compound, symmetry, theory, remark, energy of formation [eV per atom]
Al3 Mo1 Rh2, "P4/mmm, no. 123", SCAN, doubtful: it includes the strain energy of another functional's geometry, -0.90
Lu5 O4 Y3, "C2, no. 5", PBEsol, -, -1.92